Simulation summary

Task: estimate the r2SCAN result for Ta substituting for Ti at the coincidence interface of C54 TiSi2(001) with Si-terminated 3C-SiC(111) (Ti-site substitution at 0.8 Å from the interface plane, 0.59 nm² of interface per solute atom, supercell of 3:7 surface unit cells, rotated 10.7°, strain on SiC 1.6% and 1%, cell setting with a shortest and c longest) (remark: not checked against measurements; an idealized interface, with no sites tried inside the SiC).
Answer: energy of the segregated solute minus that of the solute on a substitutional site in bulk TiSi2 0.54 eV

Q: What does r2SCAN give for an In atom (bonded to 5 O and 1 H; to 5 O without the defect; 1.86 Å from the defect) at an O vacancy holding two H (charge 0; as two H on metals; the missing O was bonded to 4 Zn; nearest metals Zn at 1.9 Å, Zn at 1.9 Å, Zn at 1.9 Å, Zn at 2.2 Å and Ga at 3.5 Å) in a-InGaZnO (In:Ga:Zn = 5:1:6) (remark: such values missed their lab check, which had only other elements; a learned potential made the glass)?
A: The C_Q (e²qQ/h) of ¹¹⁵In is -225 MHz and the quadrupole asymmetry parameter η is 0.15.

Q: What does r2SCAN give for the 12 non-hydroxyl O atoms (those within 4 Å of the defect) at interstitial H (charge -1; as a hydroxyl; nearest metals In at 2.3 Å, Zn at 2.5 Å, In at 2.5 Å, In at 2.7 Å and Zn at 3.0 Å) in amorphous In-Ga-Zn oxide (In:Ga:Zn = 5:1:3) (remark: not checked against measurements; a learned potential made the glass; metals trap two of the electrons, and in HSE06 such forms are almost never as stable as charge +1; includes a lasting rearrangement of the glass; without the cell's charged background, about 0.2 eV higher per unit of positive charge)?
A: The mean O 1s binding energy shift in the initial-state approximation, relative to the same atoms without the defect is -0.05 eV.

Q: What does HSE06 give for Hf-site W near the a-HfO2/a-SiO2 interface (a-HfO2 side, 0.3 Å from interface 2, site with 7 O nearest neighbors) (remark: one site in one model; not converged with the cell's size; this method missed its lab check)?
A: The disproportionation energy U_eff for 2 D^q → D^(q+1) + D^(q−1), q = +1 is 0.68 eV and the disproportionation energy U_eff for 2 D^q → D^(q+1) + D^(q−1), q = 0 is 0.82 eV.

Q: What does r2SCAN+rVV10 give for an isolated Au adatom on strained Al(111) (in-plane εxx = εyy = −3%) (remark: this method missed its lab check on metal adatoms)?
A: The energy of adsorption from the free atom (negative for stable adsorption) is -3.473 eV.

Q: What does PBEsol on HSE06 geometries give for a Cr dopant on a B site in cubic BN (charge -2, spin 5/2, about Td symmetry, nucleus: N with 3 B at 1.48 Å and 1 Cr at 1.88 Å, 1.88 Å from the atom with the most spin, mean of 4 alike)?
A: The isotropic hyperfine parameter A_iso of ¹⁴N is -1.62 MHz, the ¹⁴N anisotropic hyperfine constant b (A∥ = a + 2b) is 0.41 MHz, the e²Qq/h (¹⁴N) is -2.47 MHz and the spin density integrated over the atom's Voronoi cell is 0.089 electrons.

Q: What does binary-encounter-Bethe (BEB) theory on Hartree-Fock orbitals with an ωB97M-V threshold give for gaseous AlF2I (name: difluoroiodoaluminium) (remark: this method missed its lab check)?
A: The maximum total electron ionization cross section σ_max is 8.58 Å².

Q: What does PBEsol on r2SCAN geometries give for Rh diffusing by the vacancy mechanism in cubic RuAl [#221] (occupying the Ru lattice site, associated with a missing Ru atom) (remark: the same calculation in r2SCAN missed its lab check)?
A: The activation energy of diffusion at a fixed vacancy concentration is 2.31 eV.

Task: estimate the HSE06 on r2SCAN geometries result for an O atom (bonded to 3 Ga; to 1 In and 2 Ga without the defect; 2.16 Å from the defect) at an O vacancy (charge 0; the missing O was bonded to 2 In and 2 Ga; nearest metals In at 1.8 Å, Ga at 1.8 Å, In at 2.1 Å, Ga at 2.3 Å and Ga at 3.7 Å) in amorphous indium gallium oxide with an atomic In:Ga ratio of 2:1 (remark: such values missed their lab check; a learned potential made the glass).
Answer: ¹⁷O NMR quadrupolar coupling parameter C_Q 5.78 MHz

Task: estimate the PBEsol on r2SCAN geometries result for Pd diffusing by the vacancy mechanism in tetragonal TiAlN2 [#141] (ordered alloy, substitutional on the N site, paired with a N vacancy) (remark: the same calculation in r2SCAN missed its lab check).
Answer: activation energy of diffusion at a fixed vacancy concentration 2.63 eV

Task: estimate the r2SCAN result for a Ta dopant on a Zr site adjacent to an O vacancy defect in m-ZrO2 (most stable configuration of each charge state) (remark: the supercell may bias an open shell's anisotropy; not checked against measurements).
Answer: minimum principal component of the elastic dipole tensor for q = 0 (positive = expansive) -6.8 eV, middle principal value of the elastic dipole tensor Pij at q = 0 (positive = expands the crystal) -5.9 eV and highest principal component of the elastic dipole tensor, P_max (charge state 0, positive for expansion of the host) -4.5 eV

Q: What does LAK on r2SCAN geometries give for a Zn atom (bonded to 3 O; to 4 O without the defect; 1.51 Å from the defect) at an O vacancy (charge 0; the missing O was bonded to 4 Zn; nearest metals Zn at 1.5 Å, Zn at 1.5 Å, Zn at 1.9 Å, Zn at 2.4 Å and Zn at 3.4 Å) in amorphous gallium zinc oxide with an atomic Ga:Zn ratio of 1:5 (remark: such values missed their lab check; a learned potential made the glass)?
A: The electric quadrupole interaction constant C_Q(⁶⁷Zn) is 12.2 MHz.